First-principles data

formula  space group  case  method  remark  smallest-magnitude principal value of the ⁶⁹Ga hyperfine tensor [MHz]  middle principal value of A(⁶⁹Ga) by magnitude [MHz]  largest-magnitude principal value of the ⁶⁹Ga hyperfine tensor [MHz]
wurtzite gallium(III) nitride  -  vacancy–Sc complex (V_N–Sc_Ga), charge -1, spin 1, about Cs symmetry, nucleus: Ga with 4 N at 1.92 to 1.95 Å, 5.42 Å from the atom with the most spin, mean of 2 alike  HSE06  the ground state is unsure; the isotropic part lacks core polarization  34.1  34.3  40.1
beta-gallia  C2/m, No. 12  Li–Be complex (Li_Ga–Be_Ga), charge 0, spin 1/2, on the Ga site with 4 O at a mean 1.84 Å and the Ga site with 4 O at a mean 1.84 Å, about C1 symmetry, nucleus: Ga with 6 O at 1.94 to 2.08 Å, 1.96 Å from the atom with the most spin  HSE06  the isotropic part lacks core polarization  -58.8  -60.0  -60.7